Within GGA-PBEsol, ErFe2Si2 (I4/mmm) is found to have a formation enthalpy of -0.71 eV per atom.

a (112̄0)-oriented TaFeB₄ surface (P6/mmm, no. 191) (7.7 Å film) was studied in HSE, where its spin polarisation near the Fermi level equals -10.61 % and its largest atomic spin magnetic moment equals 2.526 μ_B.

Within MACE-MPA-0 (machine-learned potential), a N dopant on a S site (N_{S}) (site 1 of 2) in 4Hb-TaS₂ (1 in 24) (remark: doubtful: it includes the strain energy of another functional's geometry) is found to have a substitution energy of 0.16 eV.

NaLi₄NBr₂ (R3̄m, no. 166) was studied in HSE, where its calculated largest spacing between adjacent energy levels near the Fermi level equals 2.519 eV and its calculated HOMO-LUMO gap equals 2.519 eV.

CoAu₂Zn₅ (I4/mmm, no. 139) was studied in PET-OMat-S (machine-learned potential), where its stiffness matrix element C44 equals 48.40 GPa, its Poisson's ratio νH in the Hill approximation equals 0.369, its polycrystalline longitudinal sound velocity equals 3.736 km/s, its transverse acoustic velocity vT in polycrystalline form equals 1.703 km/s and its θD from the mean sound velocity equals 233.1 K.

Within GGA-PBEsol, V₂HfTa₂C₅ (R3m, no. 160) is found to have an average DOS within approximately ±0.4 eV of the Fermi level of 0.371 states/eV per atom.

Within HSE, a neutral F interstitial in Rb2LiCdF6 (Fm-3m) (40-atom cell) (remark: doubtful: the average over energy may be far from the value at the Fermi level itself, and can even change the other way) is found to have an average DOS within approximately ±0.4 eV of the Fermi level of 0.330 states/eV per atom.

a (010)-oriented CuIn₃ surface (P2₁/m, no. 11) (11.8 Å film) was studied in HSE (remark: doubtful: it includes the strain energy of another functional's geometry), where its surface energy σ equals 0.65 J m-2.